crystal; symmetry; system; functional; remark; vacuum work function [eV]
CaGe3; -; (101)-cut slab, about 13 Å thick, with Si for the outermost Ge; HSE12s; -; 4.19
tetragonal Zn2CaSi2(1 0 0) slab; I4/mmm; 8.3 Å film; r2SCAN+D3(BJ)-ATM; -; 3.70
tetragonal GaIr4Sc5(1 1 0) slab; P4/mmm; 9.1 Å film; LDA; -; 3.74
tetragonal Zn2Rh2Y(1 0 0) slab; P4/mbm; 10.8 Å film; r²SCAN; -; 4.42
tetragonal Ga2In3Te3Se2(1 0 0) slab; I4/mmm; 6.2 Å film; GGA-PBEsol; -; 4.55
tetragonal Ir5Ru4V4(1 0 0) slab; I4/m; 9.7 Å film; r²SCAN; -; 4.54
rhombohedral Cu4BaP2(10-11) slab; R-3m; 6.9 Å film; r²SCAN; doubtful: the cells may differ in a second way, such as a distortion that only some of them made, so their differences needn't come from the stated change; 1.43
La2Sr; -; (110)-cut slab, about 8 Å thick; WC; -; 1.65
tetragonal AgNi2Zr2(1 0 0) slab; P4/mbm; 10.5 Å film; EV93; -; 3.11
tetragonal Hf4CN3(1 1 0) slab; P4/mmm; 9.1 Å film; r2SCAN+D3(BJ)+SOC; -; 2.26
trigonal In3Ni2(11-20) slab; P-3m1; 6.5 Å film; r2SCAN+rVV10; -; 4.48
tetragonal WTa8(1 0 0) slab; I4/mmm; 19.6 Å film; r2SCAN+SOC; -; 3.81
tetragonal Al4FeMn(1 0 1) slab; P4/mmm; 11.3 Å film; GGA-PBEsol; doubtful; 4.20
tetragonal Al5CoIr4(1 1 0) slab; P4/mmm; 8.4 Å film; BEEF-vdW; -; 5.21
cubic GaZnPdRh(1 1 0) slab; F-43m; 17.0 Å film; GGA-PBEsol; -; 4.95
YGe; I41/amd; (001) surface, 21.3 Å film; r²SCAN; -; 2.60